DFT results

r2SCAN+rVV10 run on RhTe₄Zr (C2/m) finished: magnetic moment per atom = 0.0 μB per atom
r2SCAN run on AuKO₂ (P2₁/c) finished: magnetic moment per atom = 0.0 μB per atom
r2SCAN+U run on B₄Mo₃O₁₂Y (R32) (remark: the magnetic order is undecided) finished: magnetic moment per atom = 0.0 μB per atom
r2SCAN run on FeNi₂Zn (Fm3̄m) finished: magnetic moment per atom = 1.1 μB per atom
r2SCAN run on AgOPt₃ (Pm) finished: magnetic moment per atom = 0.0 μB per atom
r2SCAN run on C₂CuNi₂ (P4/mbm) finished: magnetic moment per atom = 0.0 μB per atom
r2SCAN+U+rVV10 run on AsCoCuO₅ (P1̄) finished: magnetic moment per atom = 0.0 μB per atom
HSE06 run on Fe₃LaO₇Sr (P2₁) finished: magnetic moment per atom = 0.0 μB per atom